* a-InGaZnO₄ (low density, 4.75 g/cc), Ga atom (neighbours O at 1.76, 1.84, 1.86 and 1.89 Å; nearest metal Ga at 2.81 Å), defect-free, quenched sample 5: HSE06 ΔSCF on r²SCAN geometries (remark: not checked against measurements; a learned potential made the glass) Ga 2p XPS binding energy shift vs. the mean over Ga atoms in the defect-free film -0.26 eV